Relaxed structures from a DFT study of these cases:
- an O vacancy with added S near the interface of amorphous ZrO2 on amorphous Al2O3
- an O vacancy near the interface of amorphous ZrO2 on amorphous Al2O3

They can include metastable forms and reference structures, such as a clean host or a free molecule. Learned potentials proposed many of the starting structures, and made any amorphous part.

A periodic cell (Al52O157SZr40, charge +2), relaxed in r2SCAN:
250
Lattice="11 0 0 0 11 0 0 0 23.5601" pbc="T T T"
O 0.702 4.493 0.142
Al 3.261 7.119 0.095
Zr 0.006 6.538 0.155
Zr 4.614 2.228 0.429
Zr 1.095 9.438 0.38
O 9.608 3.061 0.514
O 3.712 5.39 0.547
O 7.076 7.247 0.497
O 2.299 0.118 0.591
Zr 8.126 1.759 0.852
O 10.08 8.265 1.039
Zr 8.021 8.908 1.069
Zr 4.459 9.964 1.065
O 1.663 7.518 1.267
O 4.358 7.75 1.429
O 8.601 10.91 1.433
O 7.413 4.96 1.578
O 0.844 1.919 1.668
O 6.297 9.812 1.774
Zr 5.313 5.762 1.884
O 4.327 1.04 1.998
O 4.974 3.64 2.013
O 10.187 5.84 2.104
Zr 10.99 3.781 2.155
O 0.744 9.762 2.402
O 6.949 1.577 2.618
O 3.316 9.833 2.743
Zr 2.057 0.561 2.772
O 1.603 4.302 3.064
Zr 10.584 8.033 3.054
O 8.465 8.896 3.122
Zr 2.912 7.891 3.249
Zr 8.262 5.295 3.37
O 3.89 6.107 3.37
O 6.614 6.65 3.385
Zr 7.385 10.728 3.492
Zr 5.156 2.34 3.581
O 9.467 3.562 3.559
O 1.172 7.05 3.924
O 3.258 1.573 4.112
O 9.045 0.718 4.192
O 6.921 3.895 4.232
O 9.326 6.906 4.398
O 5.981 9.478 4.449
O 0.951 0.707 4.478
Zr 2.652 4.937 4.609
O 4.384 3.848 4.72
Zr 7.403 7.883 4.88
Zr 8.32 2.482 5.011
O 10.813 8.935 4.978
O 6.452 1.385 5.15
O 3.339 8.302 5.197
Zr 10.36 10.814 5.505
O 1.773 3.337 5.636
O 8.362 9.678 5.618
O 7.431 5.949 5.776
Zr 2.317 1.363 5.978
Zr 5.762 4.698 6.029
Zr 10.846 7.093 6.025
O 1.52 5.853 6.128
Zr 4.724 9.367 6.12
O 4.136 0.333 6.198
O 9.996 1.959 6.291
O 10.087 5.136 6.276
O 4.096 5.867 6.398
O 7.638 3.393 6.734
O 6.457 8.264 6.678
O 1.255 10.829 6.78
Zr 0.627 4.06 7.148
O 4.789 3.198 7.239
Zr 5.704 1.358 7.334
O 1.028 8.042 7.429
O 7.725 0.759 7.639
Zr 8.406 5.2 7.555
Zr 2.805 6.839 7.619
Zr 7.759 9.654 7.571
O 9.851 10.422 7.553
O 9.3 7.298 7.673
O 1.458 2.298 7.919
O 5.752 10.313 7.913
O 3.724 8.656 8.023
O 6.34 5.195 8.055
Zr 9.462 1.609 8.254
O 9.922 3.707 8.423
Zr 0.637 9.825 8.4
O 1.423 5.402 8.5
O 3.799 0.942 8.694
Zr 5.065 4.073 9.13
O 6.053 2.204 9.23
O 3.932 5.954 9.353
Zr 4.198 10.11 9.445
O 10.854 0.709 9.545
O 8.332 9.243 9.529
O 8.546 5.544 9.592
Zr 2.193 1.764 9.737
O 2.066 10.418 9.782
O 3.146 3.601 9.887
Zr 9.405 7.404 9.867
O 10.951 8.726 10.045
O 8.824 2.197 10.155
O 2.146 7.425 10.239
Zr 1.968 5.307 10.427
O 5.84 8.242 10.369
O 0.719 3.676 10.599
Zr 9.576 4.042 10.611
O 5.811 10.755 10.58
Zr 4.187 7.302 10.899
O 10.672 6.059 11.041
O 5.784 3.841 11.08
Zr 5.839 1.659 11.159
Zr 7.24 9.475 11.223
O 3.849 1.427 11.351
O 3.576 9.178 11.36
Zr 10.067 0.868 11.473
Zr 1.467 9.066 11.466
O 8.352 7.657 11.608
O 1.331 1.443 11.698
O 7.989 0.489 11.945
O 3.076 6.004 12.175
O 10.203 2.691 12.306
Al 0.906 3.15 12.332
O 8.378 4.432 12.262
O 10.862 10.141 12.289
Al 6.688 4.092 12.549
Al 2.818 1.239 12.815
Al 10.799 6.286 12.802
S 5.737 6.353 12.763
O 1.025 7.567 13.032
O 6.458 2.318 13.084
O 0.754 4.819 13.152
Al 7.791 7.377 13.311
O 7.232 9.118 13.265
O 2.099 10.496 13.319
O 2.286 2.912 13.468
Al 8.081 1.396 13.601
Al 2.523 6.782 13.681
O 9.263 6.345 13.763
O 4.253 0.676 13.851
O 9.765 0.718 13.888
Al 0.315 10.705 14.03
O 6.894 4.618 14.242
O 4.877 6.045 14.236
O 3.513 8.212 14.169
Al 8.662 4.595 14.262
Al 3.523 10.045 14.365
O 8.713 2.836 14.534
O 7.04 0.501 14.743
Al 5.524 1.457 14.785
Al 1.625 4.085 14.776
Al 6.975 9.74 14.896
O 0.874 1.232 15.014
O 6.919 7.409 15.045
Al 10.271 2.136 15.089
Al 5 7.721 15.137
O 2.283 5.795 15.176
O 5.229 9.533 15.347
O 10.868 3.93 15.4
Al 5.633 4.74 15.378
O 10.896 9.691 15.415
O 5.179 3.053 15.541
O 8.325 9.249 15.916
O 2.976 10.709 15.914
O 2.373 3.159 16.145
O 8.555 5.279 16.05
Al 2.186 1.31 16.199
Al 8.321 7.404 16.224
O 10.094 7.143 16.439
O 9.743 1.276 16.555
Al 10.334 5.235 16.631
Al 9.434 10.483 16.57
O 5.244 0.894 16.717
O 4.466 7.285 16.749
Al 0.169 8.518 16.705
Al 2.377 6.254 16.965
O 5.97 4.967 17.109
Al 4.366 10.366 17.061
Al 5.535 2.526 17.257
O 1.749 7.934 17.317
O 7.291 2.869 17.494
Al 7.759 4.671 17.549
O 0.838 5.499 17.489
O 8.062 0.029 17.825
Al 8.569 1.699 17.768
O 7.435 7.218 17.751
O 10.436 9.741 17.838
O 2.57 1.512 17.901
Al 2.594 3.364 17.931
O 3.29 5.154 18.024
Al 5.687 7.684 17.985
O 9.678 4.395 18.136
O 5.642 9.469 18.067
O 3.096 10.085 18.377
O 4.481 3.135 18.56
Al 4.973 5.007 18.66
Al 2.217 8.678 18.874
Al 7.017 10.207 18.939
O 1.228 3.532 19.104
Al 0.233 5.034 19.198
O 7.674 5.111 19.278
O 5.355 6.641 19.347
O 9.133 2.099 19.352
Al 2.708 0.506 19.453
Al 8.046 6.95 19.512
Al 10.741 10.39 19.459
O 0.891 0.658 19.73
O 9.774 6.879 19.68
Al 8.875 3.864 19.834
O 7.685 8.824 19.758
O 0.757 9.001 19.84
O 1.185 6.254 20.117
O 6.694 0.447 20.237
O 3.105 7.918 20.156
Al 1.024 2.329 20.399
O 5.347 4.459 20.424
O 2.781 2.01 20.452
Al 4 3.224 20.595
Al 0.067 7.559 20.596
O 9.462 10.803 20.575
Al 8.264 1.298 20.736
O 10.344 4.243 20.746
O 3.748 10.633 20.765
Al 2.72 6.31 21.014
O 7.891 3.077 21.123
Al 5.71 6.082 21.202
O 7.278 6.924 21.213
O 2.989 4.519 21.346
Al 3.964 8.877 21.409
Al 5.278 0.28 21.452
Al 7.242 8.658 21.462
O 5.095 2.228 21.59
O 5.667 9.365 21.696
Al 6.405 3.444 21.898
O 4.319 6.947 21.954
O 0.438 2.384 22.095
O 0.076 8.066 22.301
Al 9.503 10.623 22.335
O 8.408 0.981 22.501
Al 10.333 3.827 22.561
O 6.336 5.055 22.614
O 1.929 6.334 22.644
O 8.405 9.275 22.609
O 9.383 5.474 22.935
O 3.093 8.911 23.047
Al 2.464 4.527 23.112
O 0.039 10.948 23.084
O 5.066 0.334 23.227
O 2.739 2.751 23.425
Al 1.246 1.503 23.497
O 6.567 2.68 23.542
Al 7.717 5.701 23.516

A periodic cell (Al52O157SZr40, charge +2), relaxed in r2SCAN:
250
Lattice="11 0 0 0 11 0 0 0 23.5601" pbc="T T T"
O 0.684 4.502 0.124
Zr 10.994 6.548 0.146
Al 3.26 7.125 0.092
Zr 4.606 2.242 0.421
Zr 1.095 9.455 0.359
O 9.594 3.084 0.508
O 7.039 7.245 0.486
O 2.297 0.137 0.565
O 3.704 5.401 0.553
Zr 8.118 1.776 0.83
O 10.057 8.277 1.022
Zr 4.453 9.976 1.046
Zr 8.003 8.898 1.065
O 1.626 7.538 1.29
O 4.348 7.765 1.425
O 8.568 10.916 1.423
O 0.828 1.927 1.648
O 7.415 4.984 1.578
O 6.284 9.803 1.77
Zr 5.333 5.781 1.866
O 4.337 1.052 1.985
O 4.982 3.653 2.001
Zr 10.986 3.791 2.136
O 10.197 5.853 2.096
O 0.732 9.8 2.368
O 6.962 1.609 2.611
O 3.304 9.85 2.718
Zr 2.051 0.577 2.752
O 1.624 4.309 3.014
Zr 10.609 8.057 3.016
O 8.479 8.918 3.117
Zr 2.942 7.914 3.256
Zr 8.277 5.328 3.379
O 3.917 6.133 3.367
O 6.629 6.686 3.381
Zr 7.396 10.755 3.441
Zr 5.172 2.359 3.577
O 9.48 3.582 3.557
O 1.199 7.047 3.951
O 3.296 1.545 4.112
O 9.044 0.705 4.194
O 6.934 3.913 4.213
O 0.946 0.731 4.439
O 9.381 6.942 4.378
O 6.029 9.553 4.465
Zr 2.666 4.939 4.559
O 4.393 3.868 4.702
Zr 7.444 7.923 4.882
O 10.883 8.962 4.923
Zr 8.347 2.481 4.993
O 6.46 1.432 5.168
O 3.394 8.389 5.175
Zr 10.385 10.811 5.512
O 1.764 3.36 5.594
O 7.536 5.96 5.705
O 8.45 9.64 5.667
Zr 2.316 1.394 5.944
Zr 10.97 7.107 5.938
Zr 5.809 4.768 5.964
O 1.625 5.864 6.129
Zr 4.76 9.462 6.137
O 10.025 1.936 6.266
O 10.198 5.176 6.283
O 4.123 0.434 6.362
O 4.18 5.946 6.364
O 7.694 3.414 6.715
O 6.479 8.309 6.674
O 1.268 10.843 6.736
O 4.868 3.31 7.213
Zr 0.74 4.093 7.185
Zr 5.798 1.474 7.392
O 1.068 8.055 7.4
Zr 8.495 5.176 7.509
Zr 2.878 6.9 7.588
Zr 7.806 9.672 7.594
O 9.917 10.421 7.59
O 7.795 0.779 7.656
O 9.359 7.314 7.69
O 1.632 2.31 7.902
O 5.823 10.392 7.92
O 6.439 5.341 7.961
O 3.727 8.752 7.964
Zr 9.559 1.591 8.245
O 10.039 3.686 8.395
Zr 0.761 9.856 8.406
O 1.509 5.448 8.524
O 4.142 1.134 9.016
Zr 5.149 4.272 9.044
O 6.271 2.483 9.182
O 4.011 6.08 9.287
O 0.008 0.73 9.511
O 8.648 5.513 9.542
Zr 4.312 10.134 9.464
O 8.385 9.225 9.569
Zr 9.509 7.403 9.729
O 2.218 10.517 9.693
Zr 2.231 1.783 9.802
O 3.251 3.668 9.806
O 0.024 8.739 10.038
O 8.961 2.167 10.137
O 5.72 8.575 10.08
O 2.226 7.43 10.269
Zr 2.118 5.309 10.444
O 0.853 3.651 10.617
Zr 9.684 4.017 10.602
O 5.803 10.917 10.81
Zr 4.277 7.404 10.864
Zr 5.522 1.877 10.97
O 10.682 6.1 11.046
O 5.608 4.033 11.101
Zr 7.24 9.617 11.209
Zr 10.176 0.817 11.448
O 7.994 7.462 11.398
O 3.588 9.227 11.403
O 3.646 1.592 11.477
S 6.611 6.459 11.596
Zr 1.509 8.975 11.581
O 1.281 1.375 11.761
O 8.232 0.267 11.914
O 3.364 5.996 12.136
O 8.507 4.397 12.232
O 10.228 2.657 12.296
O 10.88 10.046 12.328
Al 0.916 3.122 12.36
Al 6.795 4.06 12.38
O 6.676 2.281 12.65
Al 10.875 6.274 12.816
Al 2.73 1.204 12.941
O 1.204 7.463 12.997
O 0.776 4.783 13.122
O 7.251 9.022 13.217
Al 7.691 7.281 13.395
O 2.069 10.452 13.388
Al 8.064 1.376 13.47
O 2.225 2.872 13.552
O 9.25 6.382 13.696
Al 2.848 6.591 13.774
O 4.214 0.645 13.886
O 9.752 0.712 13.885
O 6.779 4.733 14.019
O 3.576 8.207 14.146
Al 0.273 10.666 14.061
Al 8.578 4.571 14.209
Al 3.518 9.995 14.399
O 8.617 2.814 14.494
O 6.976 0.485 14.607
O 4.48 5.952 14.638
Al 1.545 4.068 14.816
Al 6.93 9.724 14.824
Al 5.424 1.27 14.977
O 6.829 7.313 15.006
O 0.83 1.188 15.052
Al 10.197 2.11 15.062
Al 5.523 4.712 15.249
O 2.023 5.801 15.213
Al 4.935 7.608 15.223
O 10.787 3.895 15.384
O 5.235 9.527 15.377
O 10.811 9.646 15.422
O 5.255 2.969 15.465
O 8.236 9.222 15.888
O 2.967 10.688 15.945
O 8.459 5.241 15.992
Al 2.136 1.279 16.233
O 2.328 3.142 16.171
Al 8.228 7.385 16.223
O 9.991 7.107 16.442
O 9.678 1.251 16.532
Al 10.245 5.197 16.615
Al 9.365 10.454 16.559
Al 0.08 8.475 16.714
O 5.2 0.886 16.782
O 4.389 7.486 16.891
Al 2.238 6.221 16.972
O 5.889 4.879 17.061
Al 4.338 10.302 17.105
Al 5.503 2.583 17.242
O 1.653 7.906 17.329
O 7.254 2.836 17.529
Al 7.68 4.636 17.517
O 0.72 5.477 17.522
O 7.358 7.217 17.749
O 8.025 0.016 17.822
Al 8.546 1.685 17.775
O 10.357 9.711 17.839
O 2.516 1.497 17.928
Al 2.541 3.352 17.951
O 3.213 5.17 18.023
O 9.576 4.342 18.094
Al 5.641 7.749 18.073
O 5.616 9.521 18.17
O 3.044 10.065 18.397
O 4.413 3.144 18.55
Al 4.91 5.022 18.627
Al 2.174 8.649 18.864
Al 7.02 10.216 18.98
O 1.166 3.529 19.116
Al 0.161 5.037 19.22
O 7.617 5.106 19.25
O 9.13 2.072 19.357
O 5.319 6.629 19.373
Al 10.701 10.37 19.448
Al 2.672 0.488 19.468
Al 8.014 6.922 19.502
O 0.853 0.631 19.745
O 9.75 6.829 19.655
Al 8.815 3.845 19.799
O 7.672 8.8 19.764
O 0.711 8.979 19.825
O 1.147 6.237 20.138
O 3.066 7.914 20.162
O 6.688 0.446 20.269
Al 0.981 2.309 20.39
O 5.315 4.445 20.415
O 2.739 2.004 20.459
Al 3.959 3.222 20.589
Al 0.026 7.544 20.586
O 9.425 10.776 20.569
Al 8.253 1.296 20.742
O 10.269 4.248 20.731
O 3.726 10.631 20.775
Al 2.689 6.311 21.016
O 7.84 3.064 21.091
Al 5.679 6.07 21.193
O 7.26 6.902 21.216
O 2.964 4.526 21.35
Al 3.942 8.873 21.401
Al 5.258 0.279 21.451
Al 7.218 8.637 21.467
O 5.052 2.225 21.59
O 5.646 9.355 21.692
Al 6.363 3.446 21.869
O 4.3 6.949 21.955
O 0.409 2.397 22.086
O 0.044 8.066 22.286
Al 9.492 10.608 22.326
O 8.429 0.993 22.499
Al 10.309 3.842 22.545
O 6.306 5.048 22.613
O 8.375 9.276 22.611
O 1.918 6.351 22.657
O 9.367 5.489 22.929
O 3.078 8.914 23.046
Al 2.453 4.538 23.117
O 0.031 10.95 23.064
O 5.077 0.342 23.224
O 2.725 2.764 23.426
Al 1.237 1.519 23.478
O 6.56 2.682 23.519
Al 7.697 5.703 23.498

A periodic cell (Al52O157SZr40, charge +1, net moment 1 μB), relaxed in r2SCAN:
250
Lattice="11 0 0 0 11 0 0 0 23.5601" pbc="T T T"
O 0.694 4.525 0.102
Zr 0.006 6.555 0.177
Zr 1.095 9.483 0.318
Zr 4.59 2.265 0.424
O 2.299 0.158 0.502
O 9.587 3.113 0.514
O 3.805 5.376 0.489
O 6.978 7.184 0.566
Zr 8.089 1.818 0.807
O 9.911 8.215 0.993
Zr 7.936 8.881 1.014
Zr 4.412 10.006 1.024
O 1.393 7.623 1.44
O 4.313 7.747 1.419
O 8.509 10.931 1.389
O 0.823 1.934 1.622
O 7.44 4.925 1.603
O 6.224 9.783 1.765
Zr 5.384 5.756 1.892
O 4.295 1.048 1.981
O 4.981 3.648 2.025
Zr 10.982 3.792 2.143
O 10.187 5.788 2.088
O 0.593 9.938 2.266
O 6.933 1.617 2.577
O 3.19 9.821 2.649
Zr 2.009 0.591 2.737
Zr 10.627 8.131 2.936
O 1.651 4.298 2.983
O 8.465 8.945 3.084
Zr 2.945 7.87 3.221
Zr 8.319 5.322 3.399
O 3.928 6.101 3.353
O 6.652 6.659 3.382
Zr 7.4 10.77 3.371
Zr 5.165 2.337 3.589
O 9.523 3.572 3.614
O 1.197 7.016 3.955
O 3.29 1.536 4.116
O 6.973 3.906 4.226
O 8.997 0.667 4.286
O 9.432 6.961 4.33
O 0.938 0.736 4.444
Zr 2.693 4.883 4.55
O 6.1 9.604 4.486
O 4.424 3.857 4.712
O 10.986 9.015 4.822
Zr 7.492 7.926 4.869
Zr 8.363 2.491 5.055
O 3.432 8.383 5.099
O 6.44 1.48 5.168
Zr 10.399 10.785 5.544
O 1.733 3.335 5.571
O 7.584 5.963 5.7
O 8.595 9.465 5.736
Zr 0.095 7.114 5.794
Zr 2.325 1.373 5.951
Zr 5.865 4.753 5.971
O 1.685 5.825 6.107
Zr 4.788 9.407 6.13
O 10.104 1.979 6.312
O 4.141 0.374 6.351
O 10.224 5.323 6.403
O 4.222 5.926 6.395
O 6.471 8.254 6.631
O 7.781 3.464 6.732
O 1.309 10.806 6.734
O 4.915 3.25 7.172
Zr 0.719 4.068 7.178
Zr 5.83 1.376 7.327
O 1.049 8.013 7.373
O 7.842 0.71 7.512
Zr 8.499 5.293 7.601
Zr 2.898 6.835 7.623
Zr 7.874 9.507 7.638
O 9.965 10.417 7.613
O 1.703 2.31 7.886
O 9.037 7.429 7.877
O 3.752 8.694 7.947
O 5.874 10.305 7.933
O 6.444 5.317 7.971
Zr 9.518 1.587 8.246
O 10.035 3.709 8.449
Zr 0.782 9.815 8.406
O 1.543 5.397 8.5
O 4.182 1.047 9.024
Zr 5.161 4.184 9.006
O 6.334 2.373 9.068
O 4.062 6.007 9.306
O 0.049 0.756 9.495
Zr 4.373 10.036 9.466
O 8.461 9.361 9.623
O 8.626 5.514 9.668
O 2.252 10.463 9.714
Zr 2.266 1.756 9.793
O 3.262 3.633 9.798
Zr 9.482 7.444 9.928
O 0.087 8.737 10.056
O 8.957 2.16 10.158
O 2.284 7.403 10.22
O 5.843 8.389 10.16
Zr 2.099 5.282 10.44
O 0.835 3.628 10.615
Zr 9.643 4.007 10.643
Zr 5.578 1.762 10.836
O 5.851 10.81 10.782
Zr 4.346 7.292 10.893
O 5.78 3.897 10.966
O 10.771 6.052 11.044
Zr 7.329 9.534 11.277
Zr 10.256 0.781 11.428
O 3.696 1.618 11.433
O 3.675 9.155 11.367
Zr 1.603 8.984 11.534
O 8.473 7.736 11.653
O 1.332 1.391 11.77
O 8.352 0.218 11.936
O 3.225 5.938 12.139
O 10.23 2.651 12.311
O 0.033 10.085 12.341
Al 0.933 3.116 12.354
O 8.378 4.41 12.424
Al 6.667 3.975 12.477
S 6.056 6.27 12.523
O 6.682 2.071 12.592
Al 10.933 6.318 12.802
Al 2.819 1.24 12.925
O 1.247 7.511 12.997
O 0.76 4.78 13.124
Al 7.863 7.377 13.333
O 7.215 9.112 13.308
Al 8.182 1.3 13.449
O 2.218 10.516 13.449
O 2.252 2.903 13.556
Al 2.836 6.673 13.745
O 4.366 0.789 13.808
O 9.394 6.351 13.762
O 9.832 0.661 13.932
O 6.041 3.737 14.117
O 3.674 8.24 14.108
Al 0.394 10.665 14.092
Al 8.97 4.499 14.233
Al 5.678 1.891 14.347
Al 3.726 10.108 14.433
O 8.659 2.759 14.464
O 4.537 5.888 14.599
O 6.994 0.648 14.675
Al 1.513 4.151 14.773
Al 6.911 9.896 14.86
O 6.907 7.278 15.002
O 0.888 1.214 15.089
Al 10.231 2.06 15.08
O 2.063 5.859 15.187
Al 5.023 7.585 15.162
O 10.692 3.99 15.284
Al 5.184 4.451 15.45
O 5.278 9.522 15.424
O 10.874 9.637 15.431
O 4.922 2.638 15.896
O 8.428 5.128 15.935
O 8.229 9.305 15.89
O 3.197 10.89 15.965
Al 2.252 1.408 16.195
O 2.227 3.269 16.174
Al 8.183 7.498 16.223
O 9.915 7.134 16.48
O 9.714 1.288 16.577
Al 10.198 5.261 16.64
Al 9.357 10.498 16.602
Al 0.057 8.478 16.731
O 4.279 7.32 16.776
Al 2.313 6.288 16.955
O 5.807 4.911 17.081
Al 4.299 10.323 17.28
O 1.623 7.926 17.364
Al 5.466 2.289 17.54
Al 7.588 4.667 17.475
O 0.729 5.521 17.482
O 7.201 2.851 17.583
O 7.298 7.172 17.704
O 8.019 0.055 17.814
Al 8.531 1.723 17.78
O 10.345 9.715 17.848
O 5.381 0.61 17.873
O 2.536 1.588 17.913
Al 2.484 3.425 17.958
O 3.191 5.164 18.034
Al 5.535 7.57 17.984
O 9.584 4.407 18.116
O 5.449 9.269 18.189
O 2.886 10.104 18.401
O 4.366 3.16 18.689
Al 4.881 4.95 18.675
Al 6.726 10.376 18.805
Al 2.082 8.677 18.907
O 1.126 3.569 19.123
Al 0.13 5.073 19.198
O 7.581 5.148 19.226
O 9.136 2.106 19.356
O 5.232 6.568 19.359
Al 7.976 7.029 19.44
Al 2.63 0.553 19.452
Al 10.651 10.405 19.451
O 9.703 6.915 19.644
O 7.589 8.95 19.612
O 0.804 0.681 19.69
Al 8.775 3.886 19.787
O 0.649 9.02 19.883
O 1.09 6.268 20.174
O 3.016 7.944 20.177
O 6.667 0.461 20.314
Al 0.91 2.338 20.379
O 2.663 2.024 20.503
O 5.307 4.444 20.486
Al 3.907 3.228 20.608
Al 10.965 7.577 20.619
O 9.414 10.816 20.598
Al 8.23 1.305 20.722
O 10.231 4.283 20.732
O 3.703 10.675 20.75
Al 2.656 6.338 21.013
O 7.795 3.071 21.056
O 7.226 7.044 21.124
Al 5.73 6.097 21.153
O 2.919 4.563 21.34
Al 7.193 8.794 21.308
Al 3.926 8.934 21.359
Al 5.234 0.326 21.453
O 5.002 2.246 21.62
O 5.607 9.405 21.696
Al 6.331 3.484 21.843
O 4.34 6.967 21.903
O 0.367 2.417 22.084
O 0.059 8.082 22.322
Al 9.45 10.643 22.347
O 8.41 1.043 22.499
Al 10.296 3.874 22.54
O 6.402 5.1 22.562
O 8.312 9.31 22.573
O 1.98 6.413 22.724
O 9.373 5.52 22.935
O 3.104 8.907 23.04
Al 2.463 4.563 23.119
O 0.008 10.964 23.053
O 5.08 0.373 23.233
O 2.713 2.79 23.422
Al 1.228 1.542 23.45
O 6.532 2.737 23.508
Al 3.474 7.101 23.52
Al 7.725 5.685 23.551
